Computed values

gas-phase dissociative electron attachment e⁻ + n-C4H10 → C2H5⁻ + C2H5, parent molecule: butane / ωB97M-V//ωB97X-D3(BJ) (remark: not checked against measurements) / thermodynamic threshold energy at 0 K 3.93 eV
wurtzite-type AlN with zinc substituted on 16.7% and vanadium on 8.33% of the cation sites, zero pressure, one Al36Zn8V4N48 SQS, single-domain state / r²SCAN (remark: not checked against measurements; the gap is narrow, which makes responses unsure) / elastic constant C11 352 GPa / elastic constant C12 135 GPa / elastic constant C13 108 GPa / elastic constant C33 339 GPa / elastic constant C44 101 GPa
peroxide defect formed by hole self-trapping (charge state +2) in amorphous In-Ga-Zn-O (In:Ga:Zn = 3:1:2), within a few Å of an O site at EV, initial d(O–Zn) = 1.86, 1.92, 1.96 Å / HISS (remark: a learned potential made the glass; not checked against measurements, and a related check on crystals missed; one site in one model) / (0/+2) defect level below the bottom of the conduction band 1.65 eV / (0/+2) defect level above the top of the valence band 1.53 eV
amorphous Ga2O3 (a-Ga2O3), O atom (bonded to 3 Ga; to 2 Ga without the defect; 3.04 Å from the defect) at an O vacancy (charge 0; the missing O was bonded to 3 Ga; nearest metals Ga at 1.7 Å, Ga at 1.9 Å, Ga at 3.1 Å, Ga at 3.2 Å and Ga at 3.7 Å) / r²SCAN (remark: not checked against measurements; a learned potential made the glass; includes a lasting rearrangement of the glass; with the core hole its sign may differ) / O 1s binding energy shift in the initial-state approximation, relative to the O mean in the pristine film -0.18 eV / change in the atom's initial-state O 1s binding energy on introducing the defect 0.34 eV
amorphous InGaZnO4 (a-InGaZnO4), O atom (bonded to 2 In and 1 Ga; 3.61 Å from the defect) at an O vacancy (charge 0; the missing O was bonded to 3 In; nearest metals In at 1.7 Å, In at 1.8 Å, In at 2.1 Å, Zn at 3.1 Å and In at 3.2 Å) / r²SCAN (remark: such values missed their lab check; a learned potential made the glass) / ¹⁷O NMR quadrupolar coupling parameter C_Q 2.67 MHz / EFG asymmetry parameter η 0.76
the reaction Mo(NH2)Br4* → Mo(NH2)Br3* + Br* on Mo/N-terminated β-Mo2N(001) / r2SCAN+rVV10//rev-vdW-DF2 (remark: the same calculation in rev-vdW-DF2 missed its lab check; may include the slab's own magnetism) / activation barrier relative to the adsorbed reactant 0.11 eV
self-trapped-hole peroxide center with net charge +2 in amorphous Ga-Zn mixed oxide ([Ga]:[Zn] = 1:1), located within a few Å of an O atom contributing to the VBM, whose bonds were originally 1.81 Å to Ga and 1.88 and 1.96 Å to Zn / HSE06 (relaxed in HSE06) (remark: a learned potential made the glass; not checked against measurements, and a related check on crystals missed; one site in one model; includes a lasting rearrangement of the glass) / (0/+2) defect level below the bottom of the conduction band 2.31 eV / (+1/+2) defect level below the bottom of the conduction band 1.64 eV / (0/+2) defect level above the top of the valence band 0.88 eV / (+1/+2) defect level above the top of the valence band 1.55 eV
Σ9 (111)/(-1-15)[1-10] asymmetric tilt grain boundary in rock-salt MgO / HSE06 (remark: not checked against measurements) / ideal work of separation 1.61 J/m^2
methylated amorphous SiO2 (a model of SiOCH), with 2.8 Si-CH3 and 1.4 OH per nm², reaction OH* + HexSH → C6H13S* + H2O (HexSH = hexanethiol), 1.45 nm² cell / HSE06-D3(BJ)//r2SCAN+rVV10 (remark: not checked against measurements; one patch of a glass that a learned potential made; the slab may have a lower form) / ΔE_rxn (separated reactants → adsorbed products) -0.23 eV / ΔEr for non-interacting reactants going to non-interacting products 0.11 eV / desorption energy E_des of the gas-phase product 0.35 eV
gaseous SF4Br, name: bromotetrafluorosulfur / ωB97M-V//ωB97X-D3(BJ) / bromine 4p content of the orbital containing the added electron in the relaxed negative ion 80 % / fluorine 2p content of the orbital containing the added electron in the relaxed negative ion 8 % / sulfur 3p content of the orbital containing the added electron in the relaxed negative ion 6 % / sulfur 3s content of the orbital containing the added electron in the relaxed negative ion 5 % / r.m.s. radius of the attached electron's orbital in the geometry-optimised anion 1.8 angstrom
bare RuAl (110) substrate, surface Ru atom (bonded to H, 6 Al and 4 Ru, and to Si of the adsorbate; 0.1 Å above the adsorbate-free surface's top heavy atom; one of 2 alike) beside reacted SiH2Cl2 (split into ClSi (on Ru), 2 × H (on Ru) and Cl (on Al and Ru)), adsorption density 1.00 nm⁻² / PBEsol ΔSCF on r2SCAN+rVV10 geometries (remark: its lab check passed, but had no case like this; other products may be lower) / Ru 3d5/2 binding energy shift relative to the substrate peak 0.31 eV
bare (100)-oriented copper surface, ordered monolayer of the phosphonic acid C2H7O3P (R-PO(OH)2 → RPO3H* + ½ H2, R = ethyl) / BEEF-vdW on rev-vdW-DF2 geometries (remark: not checked against measurements; a small difference, which magnifies errors; at one density or more, a proton has passed between the heads, so the equation gives their average form) / energy change per molecule added on taking the packing density from 4.51 to 5.26 per nm² (negative if energy is released) -1.2 eV
gaseous Si(OH)⁻, triplet, anion of: hydroxosilicon / r2SCAN-D4//ωB97X-D3(BJ) (remark: the singlet is spin-contaminated, so the true gap is probably about twice this) / singlet–triplet electronic energy gap (ES − ET) 0.15 eV
SiO2 on (001)-oriented Ge, Ge atom (bonded to 4 Ge at 2.44 to 2.49 Å; 1.9 Å into the Ge from the interface) in a stack / r2SCAN ΔSCF on HSE06 geometries (remark: atoms' shifts narrowly missed their lab check; one small model of the interface) / Ge 2p BE shift (reference: mean Ge⁰ peak position inside the Ge layer) -0.03 eV
cation-anion co-doped bulk GaN in the graphite-like hexagonal phase (sheets held planar, Be replacing 8.33% of cations and O replacing 8.33% of anions), σ = 0, single SQS configuration, Ga44Be4N44O4 / HSE06 on r2SCAN+rVV10 geometries (remark: not checked against measurements) / energy relative to the wurtzite-type (B4) structure 436.9 meV per formula unit
clean Si(001)-2×1, with its top layer of As, reaction GaCH3(g) → GaCH3* (adsorption of a growth species), 2.36 nm² surface cell / r2SCAN+rVV10 (remark: a bond of the slab itself opens; its k-points omit Γ, so the gap may be too wide) / highest occupied level of the slab (before adsorption, relative to vacuum) -5.88 eV / lowest unoccupied level of the slab (before adsorption, relative to vacuum) -4.06 eV / highest occupied level of the slab (with the molecule adsorbed, relative to vacuum) -5.70 eV / lowest unoccupied level of the slab (with the molecule adsorbed, relative to vacuum) -3.91 eV